DFT results

r2SCAN run on amorphous Ga-Zn mixed oxide with a molar Ga-to-Zn ratio of 1:5, Zn atom (bonded to 4 O; 3.42 Å from the defect) at an O vacancy (charge +2; the missing O was bonded to 2 Ga and 1 Zn; nearest metals Ga at 2.1 Å, Zn at 2.6 Å, Zn at 3.0 Å, Ga at 3.3 Å and Zn at 3.4 Å) (remark: not checked against measurements; a learned potential made the glass; without the cell's charged background, about 0.2 eV higher per unit of positive charge; with the core hole its sign may differ) finished: initial-state Zn 1s binding energy relative to the average for zinc in the defect-free film = 0.11 eV, defect-induced initial-state shift in the Zn 1s binding energy of the same atom = 0.20 eV
r2SCAN run on amorphous In-Zn mixed oxide with a molar In-to-Zn ratio of 1:5, Zn atom (bonded to 4 O; to 5 O without the defect; 2.55 Å from the defect) at an O vacancy holding one H (charge +1; as H on metal; the missing O was bonded to 4 Zn; nearest metals Zn at 1.9 Å, Zn at 2.0 Å, Zn at 2.0 Å, Zn at 2.6 Å and In at 3.0 Å) (remark: not checked against measurements; a learned potential made the glass; without the cell's charged background, about 0.2 eV higher per unit of positive charge; with the core hole its sign may differ) finished: initial-state Zn 1s binding energy relative to the average for zinc in the defect-free film = 0.40 eV, defect-induced initial-state shift in the Zn 1s binding energy of the same atom = 0.39 eV
r2SCAN run on amorphous Ga-Zn mixed oxide with a molar Ga-to-Zn ratio of 1:2, Zn atom (bonded to 4 O; 3.97 Å from the defect) at interstitial H (charge -1; as a hydroxyl; nearest metals Zn at 2.4 Å, Zn at 2.5 Å, Ga at 2.6 Å, Zn at 2.7 Å and Ga at 3.2 Å) (remark: not checked against measurements; a learned potential made the glass; the structure isn't a minimum in HSE06; metals trap two of the electrons, and in HSE06 such forms are almost never as stable as charge +1; includes a lasting rearrangement of the glass; without the cell's charged background, about 0.2 eV higher per unit of positive charge; with the core hole its sign may differ) finished: initial-state Zn 1s binding energy relative to the average for zinc in the defect-free film = -0.22 eV, defect-induced initial-state shift in the Zn 1s binding energy of the same atom = 0.33 eV
r2SCAN run on amorphous In-Zn mixed oxide with a molar In-to-Zn ratio of 1:2, Zn atom (bonded to 4 O; to 5 O without the defect; 2.98 Å from the defect) at interstitial H (charge +1; as a hydroxyl; nearest metals Zn at 2.3 Å, In at 2.7 Å, Zn at 2.8 Å, In at 2.9 Å and Zn at 3.0 Å) (remark: not checked against measurements; a learned potential made the glass; includes a lasting rearrangement of the glass; without the cell's charged background, about 0.2 eV higher per unit of positive charge; with the core hole its sign may differ) finished: initial-state Zn 1s binding energy relative to the average for zinc in the defect-free film = -0.31 eV, defect-induced initial-state shift in the Zn 1s binding energy of the same atom = -0.42 eV